a-(TiO$_2$)$_{0.54}$(Ta$_2$O$_5$)$_{0.241}$(Nb$_2$O$_5$)$_{0.219}$; r²SCAN+rVV10 (remark: a learned potential made the glass); Cahill-Watson-Pohl minimum thermal conductivity at T = 300 K: 0.90 W m⁻¹ K⁻¹; κ$_{min}$ (Cahill-Pohl, high-T limit): 0.99 W m⁻¹ K⁻¹; longitudinal acoustic (LA) sound velocity v$_{LA}$: 4.71 km/s; transverse sound speed c$_T$: 2.63 km/s
a-Si$_{47}$C$_{30}$N$_{17}$H$_6$ (mass density 2.497 g cm⁻³); r²SCAN+rVV10 (remark: a learned potential made the glass); vibrational specific heat (harmonic, T = 100 K): 0.179 J/g·K; vibrational specific heat (harmonic, T = 150 K): 0.352 J/g·K; vibrational specific heat (harmonic, T = 200 K): 0.514 J/g·K; vibrational specific heat (harmonic, T = 250 K): 0.652 J/g·K; vibrational specific heat (harmonic, T = 300 K): 0.765 J/g·K; vibrational specific heat (harmonic, T = 400 K): 0.926 J/g·K